Computed values

Calculations on an amorphous multicomponent oxide with In, Ga and Zn cations in a mole ratio of 3:1:1 (undefected host, quenched structure no. 7) with HSE06 ΔSCF on r2SCAN geometries (remark: such values missed their lab check; a learned potential made the glass) yield a Δ[EB(O 1s) − EB(In 3d)] (mean binding energies, relative to crystalline In2O3) of 0.00 eV, a change in the mean core-level separation Eb(O 1s) − Eb(Ga 2p) compared with the β-Ga2O3 crystal of -0.32 eV and a Δ[EB(O 1s) − EB(Zn 2p)] (mean binding energies, relative to crystalline ZnO) of -0.48 eV.
With r²SCAN, we obtain for Ca diffusion via vacancies in Cu-Al compound CuAl2 (No. 140) (replacing aluminum, with an aluminum-site vacancy as its partner) a magnetic moment of Ca at the transition state of 0 μ_B, a transition-state relaxation volume of 9.6 Å^3, a shortest Ca-Cu interatomic distance at the saddle point of 2.82 Å and a shortest Ca-Al interatomic distance at the saddle point of 2.97 Å.
With ωB97X-D3(BJ), we obtain for the gas-phase protolysis HfH2(CH3O)2 + H2 → HfH3(CH3O) + CH3OH an entropy change from separated reactants to the transition state on the singlet potential energy surface at 298 K and 1 bar of -129.2 J/(mol K) and a ZPE contribution to ΔH‡ relative to the separated reactants on the singlet surface of 11.7 kJ mol⁻¹.
Calculations on the band of the C-H stretch of CH2 bonded to C and N (the 2nd highest in wavenumber of 4 such; 3 modes per cell) at the reacting site after the step Si-H* + Hf(NEt2)4 → Si-Hf(NEt2)3* + HNEt2 on Si(100)-(2×1), with one H on each dimer atom (1.2 nm² cell) with rev-vdW-DF2 (remark: the product may have lower forms) yield an intensity-weighted ⟨ν̃_harm⟩ of 2862 cm⁻¹.